DFT results

Within a constant relaxation time in r2SCAN with spin-orbit coupling, trigonal SrCd₂Sb₂ [P3̄m1] (temperature: 300) is found to have an undoped Seebeck coefficient at room temperature of -154 uV/K.

Within a constant relaxation time in r2SCAN with spin-orbit coupling, orthorhombic HfNiGe [Pnma] (temperature: 300) is found to have an undoped Seebeck coefficient at room temperature of -42 uV/K.

B20 cobalt monosilicide (temperature: 300) was studied in a constant relaxation time in r2SCAN, where its undoped Seebeck coefficient at room temperature equals 11 uV/K.